Calculations on Si(110), with one H on each top Si atom, after replacing 7.2 H per nm² by Br (1.25 nm² cell) with r2SCAN+rVV10 (remark: a rebuilt layer, which a real surface needn't reach; from a provisional projection) yield a mean ICOHP per Br-Si bond, added Br with 1 Si neighbors of -6.39 eV and an average Br–Si ICOBI of added Br atoms coordinated to 1 Si of 0.93. Calculations on NH2/NH-terminated β-Si3N4(0001) (6.0/6.0 per nm²) after swapping 4.0 NH2 per nm² for Br (1.50 nm^2 surface supercell) with r2SCAN+rVV10 (remark: from a provisional projection) yield a mean ICOHP per Br-Si bond, added Br with 1 Si neighbors of -6.34 eV and an average Br–Si ICOBI of added Br atoms coordinated to 1 Si of 0.83.